Formula	Space group	Method	Remark	net spin moment [μB per atom]
Cr₂Si	I4/mcm	r2SCAN meta-GGA	the magnetic order is undecided	0.20
CaAl₂O₄	Cmcm	r2SCAN meta-GGA	-	0.00
Li4Pt9H27	P-3m1	r2SCAN meta-GGA	-	0.00
Mg₅Te₄S	P2₁	r2SCAN+rVV10	-	0.00
Mg2Ti(CN2)N2	C2/c	r2SCAN+rVV10	-	0.00
PdHf₂O₅	P-1	r2SCAN meta-GGA	-	0.00
Ni₆FeO₇	P6₃/mmc	r2SCAN+U	-	0.00
TaNF₂	Pbca	r2SCAN+rVV10	-	0.00
ε-TiO	-	r2SCAN+U	-	0.00
CsV₃Se₃	P2₁/m	r2SCAN+D4	the magnetic order is undecided	0.33
CsRbAu₂	I4₁/acd	r2SCAN meta-GGA	-	0.00
ZnNi4O5	C2/m	r2SCAN+U	-	0.00
K₃Mg₃Co₅Ir₄O₂₄	P312	r2SCAN+rVV10	the magnetic order is undecided	0.31
K2TaNb3O11	P1	r2SCAN meta-GGA	-	0.00
Ge₃S₅	Cmcm	r2SCAN+rVV10	-	0.00
MgF₂	Pbcn	r2SCAN meta-GGA	-	0.00